First-principles data

When a sheet of Mo<sub>3</sub>SeS<sub>5</sub> is calculated with WC (remark: doubtful), the electron affinity is 4.39 eV. Experiment gives BN (cubic, F-43m) an electron affinity of -0.3 eV. When a sheet of BN [#187] (thickness of 3 layers) is calculated with r2SCAN+rVV10, the electron affinity is 1.02 eV.